Computed values

According to r2SCAN, AgCuTa [P4/nmm] (uniaxially strained by -0.5% along [100]) has a density of states N(E) averaged over approximately E_F ± 0.2 eV of 0.390 states/eV per atom, an energy difference ΔE with respect to the unstrained lattice of 0.245 meV/atom and a σ (uniaxial, tension positive) of -1.054 GPa.
As measured, unstrained GeSe2 (P21/c) has a band gap of 2.5 eV (crystalline). According to GW (G₀W₀@HSE06), GeSe2 [I-42d] ((001)-plane biaxial strain: +2.4%, cell clamped out of plane) has a calculated minimum direct energy gap of 3.443 eV.
At the revTPSS level, Cs2PdTeO6 [P-3m1] shows an electron effective mass of 4.53 m0.
According to HSE06, AmO2 [Fm-3m] (+0.75% biaxial strain in the (001) plane) has a magnetic moment of 1.67 μ_B/atom.